When Ir(acac)(CO)2 adsorbed on Ir(111) precovered with 3.7 NH per nm² (1.61 nm² cell, acac: acetylacetonate) is calculated with rev-vdW-DF2 (remark: the layer has a lower arrangement that the search missed; the search may have missed a lower arrangement of the layer), the d(Ir–C) in the adsorbate is 2.04 Å.